When a P-for-Si substitution adjacent to a C vacancy defect in 4H-carborundum [P63mc] (lowest formation energy configuration for each q) is calculated with HSE06 (remark: not checked against measurements), the change in charged-state formation energy at EF = VBM, q = +1, hydrostatic ΔV/V = -1.5% is -56 meV, the change in charged-state formation energy at EF = VBM, q = +1, hydrostatic ΔV/V = +1.5% is 43 meV, the change in defect formation energy at -2% biaxial strain in the (001) plane for charge state +1, with the Fermi level at the VBM is -566 meV, the change in defect formation energy at +2% biaxial strain in the (001) plane for charge state +1, with the Fermi level at the VBM is 554 meV, the strain-induced shift in formation energy for the lowest-energy defect orientation, uniaxial stress along [100], -1% strain, q = +1, EF = E_VBM is -53 meV and the strain-induced shift in formation energy for the lowest-energy defect orientation, uniaxial stress along [100], +1% strain, q = +1, EF = E_VBM is 135 meV.
We ran HSE06 on substitutional Rh in Si (elemental silicon) (lowest formation energy configuration for each q) and found that its change in charged-state formation energy at EF = VBM, q = +1, hydrostatic ΔV/V = -1.5% is -31 meV, its change in charged-state formation energy at EF = VBM, q = +1, hydrostatic ΔV/V = +1.5% is 30 meV, its change in defect formation energy at -2% biaxial strain in the (001) plane, most favorable orientation, charge state +1, Fermi level at the VBM is 25 meV, its change in defect formation energy at +2% biaxial strain in the (001) plane, most favorable orientation, charge state +1, Fermi level at the VBM is 204 meV, its strain-induced shift in formation energy for the lowest-energy defect orientation, uniaxial stress along [110], -1% strain, q = +1, EF = E_VBM is 59 meV and its strain-induced shift in formation energy for the lowest-energy defect orientation, uniaxial stress along [110], +1% strain, q = +1, EF = E_VBM is 49 meV.